Simulation summary

- In₂NCl, 2D sheet: PW91 hole mass (harmonic mean over directions) 0.197 m_e
- ScAlO3 in C2/m: DFT-PBEsol calculated smallest direct gap 4.377 eV
- lanthanum manganese germanide LaMn₂Ge₂ in I4/mmm, spins alternating (100) planes: DFT-PBE net moment 0.00 μB/atom; vs observed: LaMn2Ge2 (I4/mmm): saturation moment per atom = 0.62 μB (single crystal, 0 K, magnetization)
- In4AlGaS6, sheet: MACE-MPA-0 (machine-learned potential) energy of formation -0.62 eV/atom